First-principles data

We ran r2SCAN on Hf2W2C3 (C2/m) and found that its mean distance between the tungsten site and the 4 closest atoms is 2.128 angstrom. When K3WO4F (#215) is calculated with HSE06 (remark: doubtful: two programs disagree under PBEsol), the mean distance between the tungsten site and the 4 closest atoms is 1.779 angstrom.